crystal, case, method, result
gaseous NHCl2⁻, "doublet, in loosely held pieces, anion of: dichloroamine", ωB97X-D3(BJ), ZPVE 0.373 eV
gaseous Si(CF3)Cl3⁺, "doublet, cation of: trichloro(trifluoromethyl)silane", ωB97X-D3(BJ), ZPVE 0.552 eV; lowest harmonic vibrational wavenumber 48 cm⁻¹; highest vibrational frequency in the harmonic approximation 1388 cm⁻¹
gaseous BMe(NMe3)⁺, "doublet, cation of: methyl(trimethylamine)boron", ωB97X-D3(BJ), ZPVE 4.449 eV
gaseous SiF(OH)2⁻, "singlet, anion of: fluorodihydroxosilicon", ωB97X-D3(BJ), ZPVE 0.798 eV; lowest harmonic vibrational wavenumber 117 cm⁻¹; highest vibrational frequency in the harmonic approximation 3861 cm⁻¹